DFT results

formula & case & theory & remark & result \\
\hline
Si(100)-(2×1), with one H on each dimer atom, carrying the product of Mo(C6H6)2 → Mo(C6H6)* + C6H6 & reaction Mo(C6H6)* + H2 → Mo(H2)* + C6H6 (with further changes of bonds, with the co-reactant's H-H bond parted), A = 1.18 nm² per cell & r2SCAN+rVV10 & not checked against measurements; a lower path may exist; other bonds change too; the precursor's own reaction is doubtful; the products lie above the transition state; the reference surface isn't in its lowest form; the reference surface relaxed to a lower form; the saddle covers only an earlier part of the step & transition-state energy (relative to the separated reactants) 0.22 eV \\
a-HfO$_{2}$ (F coverage: 6.7 nm⁻²) & reaction Ru(tmm)(CO)3 → Ru(tmm)(CO)2* + CO (Ru(tmm)(CO)3 = tricarbonyl(trimethylenemethane)ruthenium) at a full inhibitor layer of butanethiol (bound by BuSH + F* → C4H9S* + HF; 4.2 per nm²), A = 1.19 nm² per cell & HSE06-D3(BJ)//r2SCAN+rVV10 & not checked against measurements; a higher saddle may lie on the way; a surface atom is drawn up, over an unknown barrier; an unconfirmed saddle; one patch of a glass that a learned potential made; the slab has a lower form & transition-state energy (relative to the separated reactants) 2.45 eV; activation barrier (from the adsorbed state) 3.13 eV; shift of the transition-state energy by the inhibitor (inhibited less uninhibited surface, each at its best site) 1.67 eV \\
clean Cu(111) & H2O adsorbed on a full inhibitor layer of (dimethylamino)dimethyl(octyl)silane (bound by SiMe2(nOct)(NMe2) → SiC12H28N* + ½ H2; 1.3 per nm²), cell footprint 1.48 nm², gas pressure set to 10 Pa & transition-state theory on r2SCAN+rVV10 & this method missed its lab check on layers' densities and losses & log10 of the equilibrium fractional coverage by the intact molecule, ignoring reactions (250 °C) -6.8 \\
bare Ru(0001) & reaction [C5H14NSi]* + Hf(MeCp)2Me2 → Me* + [C5H14NSi]Hf(MeCp)2Me* (Hf(MeCp)2Me2 = dimethylbis(methylcyclopentadienyl)hafnium) at a full inhibitor layer of (dimethylamino)trimethylsilane (bound by SiMe3(NMe2) → SiC5H14N* + ½ H2; 1.9 per nm²), 1.57 nm² cell, gas at 10 Pa & transition-state theory on rev-vdW-DF2//r2SCAN+rVV10 & not checked against measurements; from a constrained structure, not a true saddle; the top may be a constrained point on the way into the layer; with estimated vibrations & log10 of the rate constant of the reaction from the adsorbed state in s⁻¹ (250 °C) 2.8 \\
clean Mo(110) & reaction Mo(CO)6 → Mo(CO)5* + CO* at a full inhibitor layer of butanethiol (bound by BuSH → C4H9S* + ½ H2; 5.9 per nm²), cell footprint 1.54 nm², gas pressure set to 10 Pa & transition-state theory on optB88-vdW//r2SCAN+rVV10 & not checked against measurements; a higher saddle may lie on the way; from a constrained structure, not a true saddle; other bonds change too; the inhibitors move aside, over an unknown barrier; the top is only an upper limit; the top may be a constrained point on the way into the layer; with estimated vibrations & log10 of the net rate per site in s⁻¹, ignoring competing reactions (150 °C) -25.4; log10 of the net rate per site in s⁻¹, ignoring competing reactions (250 °C) -21.0; log10 of the net rate per site in s⁻¹, ignoring competing reactions (350 °C) -17.9 \\
bare TiN(100) surface & reaction [C6H13BO2]* + Ru(tmm)(CO)3 → [C6H13BO2]Ru(tmm)(CO)2* + CO (Ru(tmm)(CO)3 = tricarbonyl(trimethylenemethane)ruthenium) at a full inhibitor layer of pinacolborane (bound by HBpin → HBpin*; 2.2 per nm²), cell footprint 1.78 nm², gas pressure set to 10 Pa & transition-state theory on optB88-vdW//r2SCAN+rVV10 & not checked against measurements; a structure isn't fully relaxed; from a constrained structure, not a true saddle; other bonds change too; with estimated vibrations & log10 of the rate constant of the reaction from the adsorbed state in s⁻¹ (250 °C) -24.8 \\
amorphous MoO3 with 4.1 OH per nm² (a model of molybdenum's native oxide), carrying the product of Mo(MeCp)(CO)2(NO) → Mo(MeCp)(CO)(NO)* + CO & reaction Mo(MeCp)(CO)(NO)* + H2 → MoH(MeCp)(CO)(NO)* + H* (with that H on an atom that held the fragment, with further changes of bonds), cell footprint 1.46 nm², gas pressure set to 10 Pa & transition-state theory on r2SCAN+rVV10 & not checked against measurements; a spin crossing wasn't calculated; one patch of a glass that a learned potential made; the precursor's own reaction is doubtful & Arrhenius activation energy of the reaction from the adsorbed state (250 °C) 1.06 eV; log10 of the prefactor of the reaction from the adsorbed state in s⁻¹ (250 °C) 11.0; log10 of the rate constant of the reaction from the adsorbed state in s⁻¹ (250 °C) 0.7; log10 of the forward rate per site in s⁻¹, ignoring the reverse reaction (250 °C) -7.2 \\
(2×1)-reconstructed Si$_{0.5}$Ge$_{0.5}$(100) with each dimer atom capped by one H & reaction Si-H* + HfCp(NMe2)3 → Si-NMe2* + HfH(C5H5)(NMe2)2 (HfCp(NMe2)3 = (cyclopentadienyl)tris(dimethylamido)hafnium), A = 1.22 nm² per cell & ωB97M-V//r2SCAN+rVV10 & r2SCAN+rVV10 missed its lab check on barriers; one random arrangement of the alloy & activation barrier (from the adsorbed state) 0.93 eV; transition-state energy (relative to the separated reactants) 0.12 eV \\
methylated amorphous SiO2 (a model of SiOCH), with 2.8 Si-CH3 and 1.4 OH per nm² & reaction O-H* + TiI4 → O-TiI3* + HI at a full inhibitor layer of (dimethylamino)trimethylsilane (bound by SiMe3(NMe2) + H* → SiC3H9* + C2H7N; 0.7 per nm²), 1.45 nm² cell & r2SCAN+rVV10 & one patch of a glass that a learned potential made; the slab may have a lower form & Bader charge of the reacting O atom at the transition state -1.41 e; Bader charge of the reacting H atom at the transition state 0.35 e; Bader charge of the reacting Ti atom at the transition state 1.82 e; Bader charge of the reacting I atom at the transition state -0.36 e \\
β-Si3N4(0001) with 6.0 Si-H and 6.0 NH per nm² & MoCl5 adsorbed, 1.50 nm² cell, gas at 10 Pa & transition-state theory on HSE06-D3(BJ)//r2SCAN+rVV10 & not checked against measurements; includes a rearrangement of the surface; the adsorbed molecule has a nearly broken bond & log10 of the equilibrium fractional coverage by the intact molecule, ignoring reactions (250 °C) 0.0 \\
W(110) + (2×1)-O(3-fold hollow) at θ = 1/2 & MoO2Cl2 adsorbed on a full inhibitor layer of (dimethylamino)trimethylsilane (bound by SiMe3(NMe2) → SiC3H9* + C2H6N*; 1.2 per nm²), A = 1.70 nm² per cell & r2SCAN+rVV10 & - & shortest distance from the molecule's Cl to the surface's W 2.68 Å; shortest distance from the molecule's O to the surface's W 2.05 Å; height of the precursor's Mo above the undisturbed layer's top heavy atom -1.2 Å; net Bader charge of the adsorbed molecule -1.12 e \\
Ge(100)-(2×1), with one H on each dimer atom versus amorphous SiO2 with 4.1 OH per nm² & initial uptake of Si2H6 with no inhibitor, precursor at 10 Pa & transition-state theory on rev-vdW-DF2//r2SCAN+rVV10 (no better than guessing on published processes) & this method missed its lab check on sticking probabilities; first steps on ideal surfaces, not a film's selectivity; one patch of a glass that a learned potential made; the slab has a lower form; this approach missed its lab check on selectivity & log10 of the uptake rate on H-terminated Ge over that on SiO2 (400 °C) 0.2; log10 of the uptake rate on H-terminated Ge over that on SiO2 (500 °C) 0.5; log10 of the uptake rate on H-terminated Ge over that on SiO2 (600 °C) 0.7 \\
amorphous Al2O3 with 7.2 OH per nm² & reaction O-H* + Hf(OiPr)4 → O-Hf(OiPr)3* + iPrOH (Hf(OiPr)4 = tetraisopropoxohafnium), 2.22 nm² cell & rev-vdW-DF2//r2SCAN+rVV10 & r2SCAN+rVV10 missed its lab check on barriers; a lower path may exist; includes a surface proton's move; one patch of a glass that a learned potential made; the slab has a lower form & activation barrier (from the adsorbed state) 0.30 eV \\
bare Co(0001) & reaction Mo(cht)(CO)3 → C10H7MoO3* + H* (by C-H scission; Mo(cht)(CO)3 = tricarbonyl(cycloheptatriene)molybdenum), 0.84 nm² cell, gas at 10 Pa & transition-state theory on optB88-vdW//r2SCAN+rVV10 & r2SCAN+rVV10 missed its lab check on sticking probabilities; a higher saddle may lie on the way; a lower path may exist; crowded by its periodic images; other bonds change too; with estimated vibrations & Arrhenius activation energy of the reaction from the adsorbed state (250 °C) 1.01 eV; log10 of the rate constant of the reaction from the adsorbed state in s⁻¹ (250 °C) 3.3; log10 of the reverse rate constant in s⁻¹ (250 °C) 4.7; log10 of the reaction probability per collision (250 °C) 0.0 \\
H-terminated Ge(100)-(2×1), one H per surface dimer atom & reaction Ge-H* + MoO2Cl2 → Ge-(MoO2Cl2·H)*, cell footprint 1.28 nm², gas pressure set to 10 Pa & transition-state theory on HSE06-D3(BJ)//r2SCAN+rVV10 & r2SCAN+rVV10 missed its lab check on sticking probabilities; with estimated vibrations & log10 of the rate constant of the reaction from the adsorbed state in s⁻¹ (250 °C) 4.8 \\
wz-CoO(0001) with 5.7 bridging OH nm⁻², as a model of the native oxide on cobalt & reaction O-H* + Hf(NMe2)4 → O-Hf(NMe2)3* + HNMe2 (Hf(NMe2)4 = tetrakis(dimethylamido)hafnium) at a full inhibitor layer of ethanol (bound by EtOH + OH* → C2H5O* + H2O; 5.7 per nm²), less one molecule per cell,, cell footprint 1.40 nm², gas pressure set to 10 Pa & transition-state theory on HSE06-D3(BJ)//r2SCAN+rVV10 & not checked against measurements; with estimated vibrations & log10 of the rate constant of the reaction from the adsorbed state in s⁻¹ (250 °C) -6.6 \\